Calculations on H loss from SiH2Cl2* to give SiHCl2* and H* on the Si-terminated (10-12) facet of TaSi2 already carrying 15.7 F adatoms per nm² (slab cell with a surface area of 1.53 nm²) with harmonic transition-state theory on r2SCAN+rVV10//rev-vdW-DF2 (remark: the same calculation in rev-vdW-DF2 missed its lab check on clean surfaces' barriers; the layer has a lower arrangement that the search missed; the surface itself rearranges; counts from the reactant's rearranged layer; the search may have missed a lower arrangement of the layer; may include a further rebuilding of the surface) yield a log10(s_r) at 300 °C, with s_r the reactive sticking coefficient without blocking by the layer of -16.4.
Calculations on HI* dissociation into H* and I* on F-covered Ir(111) (13.6 F atoms nm⁻²) (slab cell with a surface area of 1.03 nm²) with harmonic transition-state theory on optB88-vdW//rev-vdW-DF2 (remark: the same calculation in rev-vdW-DF2 missed its lab check on clean surfaces' barriers; any barrier to entering the layer is left out) yield a log10(s_r) at 300 °C, with s_r the reactive sticking coefficient without blocking by the layer of 0.0.
With harmonic transition-state theory on optB88-vdW//rev-vdW-DF2, we obtain for the elementary step Co(CH2CHCH2)(CO)3* → Co(CH2CHCH)(CO)3* + H* on CoSi(100) (Co/Si termination, Cl precoverage 6.4 nm⁻²) (slab cell with a surface area of 1.56 nm²) (remark: the same calculation in rev-vdW-DF2 missed its lab check on clean surfaces' barriers; the barrier may be too high, as the path starts above the reactants' lowest state; the surface itself rearranges; the layer rearranges into a higher form than its reference, and a lower one may exist; any barrier to entering the layer is left out; may be too fast, as any rise to the separated fragments isn't counted) a log10(s_r) at 300 °C, with s_r the reactive sticking coefficient without blocking by the layer of -6.8.
Calculations on the reaction HCOOH* → COOH* + H* on Ru(0001) precovered with 5.9 CH3 per nm² (1.02 nm² cell) with harmonic transition-state theory on optB88-vdW//rev-vdW-DF2 (remark: the same calculation in rev-vdW-DF2 missed its lab check on clean surfaces' barriers; any barrier to entering the layer is left out) yield a log10(s_r) at 300 °C, with s_r the reactive sticking coefficient without blocking by the layer of -0.6.